Simulation summary

We ran r2SCAN+rVV10 on GeNb2Se6 in C2/m and found that its mean Bader basin volume (Ge) is 20.6 Å³, its mean Bader basin volume (Nb) is 13.1 Å³ and its mean Bader basin volume (Se) is 26.7 Å³.
When Sc8C3OSe4 in R-3m is calculated with DFT (r2SCAN), the mean Bader basin volume (Sc) is 10.2 Å³, the mean Bader basin volume (C) is 18.6 Å³, the mean Bader basin volume (O) is 15.0 Å³ and the mean Bader basin volume (Se) is 26.0 Å³.
When BaCo₂Fe₆O₂₄Sr₇ in Amm2 is calculated with r2SCAN+U, the states at the Fermi level is 0.14 per eV per atom.
When Se₆SnTe₂ in C2/m is calculated with r2SCAN+rVV10, the hole mass (at 6° from [101]) is 0.40 m_e, the hole mass (along b) is 0.75 m_e and the hole mass (at 20° from c) is 1.9 m_e.
We ran DFT (r2SCAN) on Mg6Zn6In in Immm and found that its unscreened plasma energy of free electrons is 7.04 eV, its least unscreened plasma energy over polarisations is 6.62 eV, its lowest plasmon is 11.77 eV, its plasmonic quality −ε1/ε2 at 633 nm is 2.1, its sunlight absorbed by an opaque piece is 13 % and its daylight through a 10 nm film is 17 %.
We ran DFT (r2SCAN) on Al₈Cr₄Yb in I4/mmm and found that its states at the Fermi level per eV per atom of its element (Yb 5d) is 0.20, its states at the Fermi level per eV per atom of its element (Yb 4f) is 2.19, its states at the Fermi level per eV per atom of its element (Cr 3d) is 0.28 and its states at the Fermi level per eV per atom of its element (Al 3p) is 0.13.
When AlBi₂CuS₅ in Cmc2₁ is calculated with DFT (r2SCAN), the electrons per atom (filled shells, Bi 6s) is 1.9, the band centre from the valence band top (filled shells, Bi 6s) is -11.13 eV, the electrons per atom (filled shells, Bi 6p) is 2.2, the electrons per atom (filled shells, Cu 3d) is 9.7, the band centre from the valence band top (filled shells, Cu 3d) is -1.97 eV and the electrons per atom (filled shells, Al 3p) is 1.7.
When AgF₆GaK₂ in Fm3̄m is calculated with r2SCAN shifted to the HSE06 gap, the onset of direct absorption at 10 per μm is 7.65 eV, the direct absorption at 589 nm is 0.00 per μm and the efficiency of an ideal solar cell 0.5 μm thick by direct absorption is 0.0 %.
We ran DFT (r2SCAN) on BaRuSn₄ in I4/mcm and found that its interband ε2 (0.5 eV) is 35, its interband ε2 (0.75 eV) is 27, its interband ε2 (1 eV) is 23, its interband ε2 (1.25 eV) is 26, its interband ε2 (1.5 eV) is 18 and its interband ε2 (2 eV) is 9.7.
We ran DFT (r2SCAN) on Ir₂RuY₄ in R3̄m and found that its interband ε2 (3 eV) is 10 and its interband ε2 (5 eV) is 10.
We ran DFT (r2SCAN) on Bi₂PZr₆ in P6̄2m and found that its nearest neighbours (Zr–P) is 2.66 Å and its nearest neighbours (Zr–Bi) is 3.01 Å.
When IMgSbSr in R3̄m is calculated with r2SCAN+rVV10 shifted to the HSE06 gap, the theoretical onset above band gap is 0.92 eV, the onset of direct absorption at 10 per μm is 3.14 eV, the direct absorption at 589 nm is 0.00 per μm and the efficiency of an ideal solar cell 0.5 μm thick by direct absorption is 4.2 %.
We ran DFT (r2SCAN) on Ti3NiIr2ZnAl2 in Amm2 and found that its interband ε2 (0.5 eV) is 27, its interband ε2 (0.75 eV) is 23, its interband ε2 (1 eV) is 32, its interband ε2 (1.25 eV) is 39, its interband ε2 (1.5 eV) is 33 and its interband ε2 (2 eV) is 27.
When As₈Te₃ in R3̄m is calculated with r2SCAN+rVV10, the formation energy is 0.04 eV/atom.
When Br₄CsNaZn in P2₁/m is calculated with r2SCAN+rVV10, the electron density of states mass is 0.37 m_e, the effective density of conduction states at 300 K is 5.6e+18 per cm³, the distance to the next conduction band is 1.06 eV, the hole mass is 1.8 m_e, the hole density of states mass is 3.4 m_e and the effective density of valence states at 300 K is 1.6e+20 per cm³.
When Cl₄CsLiMn in P2₁/m is calculated with hybrid DFT (HSE06), the theoretical band gap is 5.48 eV.
We ran DFT (r2SCAN) on the 121Sb Mössbauer spectrum of BiPd₄Sb in C2/m and found that its isomer shift against InSb (Sb) is 0.10 mm/s, its quadrupole coupling (Sb) is 3.20 mm/s, its field gradient Vzz (Sb) is -7.29 ×10²¹ V/m² and its field gradient's asymmetry (Sb) is 0.01.
When Remeika phase Ir₄La₃Sn₁₃ is calculated with DFT (r2SCAN), the electrons per atom (filled shells, Sn 5s) is 1.4, the band centre from the Fermi level (filled shells, Sn 5s) is -7.40 eV, the electrons per atom (filled shells, Sn 5p) is 2.5 and the band centre from the Fermi level (filled shells, Sn 5p) is -3.23 eV.
We ran DFT (r2SCAN) on Ga₅Mo₂ in P4/mbm and found that its reflectance (450 nm) is 51 %, its reflectance (550 nm) is 51 %, its reflectance (633 nm) is 56 % and its reflectance (650 nm) is 56 %.
We ran r2SCAN+rVV10 on C₃₃H₂₄N₄ in P1 and found that its volume is 9.3 Å³/atom.
We ran r2SCAN+rVV10 on Au₃CsNa₂Sb₂ in R3̄m and found that its nearest neighbours (Au–Sb) is 2.69 Å, its nearest neighbours (Na–Na) is 3.29 Å and its nearest neighbours (Cs–Sb) is 3.77 Å.
When GaPt₆Sc in P4/mmm is calculated with DFT (r2SCAN), the colour CIELAB (L*) is 80, the colour CIELAB (a*) is 2, the colour CIELAB (b*) is -5 and the colour CIELAB (C*) is 5.
We ran DFT (r2SCAN) on La2Ni4BiAs3 in P-4m2 and found that its formation energy is -0.75 eV/atom.
We ran DFT (r2SCAN) on Co₂GaZn in P4/mmm and found that its plasma frequency is 3.94 eV, its rms Fermi velocity is 3.65 ×10⁵ m/s, its resistivity times mean free path is 12.4 ×10⁻¹⁶ Ω m², its lowest plasma frequency is 3.85 eV, its highest plasma frequency is 3.99 eV and its resistivity times mean free path along best axis is 12.2 ×10⁻¹⁶ Ω m².